compound & space group & system & theory & result \\
\hline
WMoSeS3 & P3m1 & temperature: 300 & Boltzmann equation in r2SCAN+rVV10 & κ$_{l}$,avg (300 K, phonon BTE, r2SCAN) 70.92 W/(m·K); smallest principal value of the lattice thermal conductivity tensor at 300 K from the Boltzmann transport equation with r²SCAN 1.05 W/(m·K); κ$_{L}$,max/κ$_{L}$,min (r2SCAN+vdW, 300 K) 100.5; average frequency-normalised phonon broadening at 300 K from r2SCAN including dispersion interactions 0.2 %; off-diagonal share of the lattice thermal conductivity at 300 K from r2SCAN Boltzmann transport 0.09 % \\
monazite-type calcium sulphate & - & - & HSE06 hybrid DFT & computed min. direct gap 7.87 eV \\